First-principles data

Q: What does PBEsol give for WMoCu2O7 [P-1, #2] (remark: doubtful)?
A: The static relative permittivity is 19.6.